When Al2InSb3 (Imm2) is calculated with DFT (r2SCAN), the cell volume per atom is 31.3 Å^3/atom.
We ran DFT-PBE on cubic barium yttrium tantalate and found that its cell volume per atom is 15.4 Å^3/atom.